compound  theory  nearest Ti neighbor distance at the minimum-energy binding site [angstrom]  adatom height at the lowest-energy site, relative to the outermost atom of the clean surface [angstrom]  absolute Hirshfeld spin moment of the adatom at its most stable site [Bohr magnetons]
single Ag adatom on 3% biaxially tensile-strained Ti(0001)  DFT (PBEsol)  2.70  1.99  0.02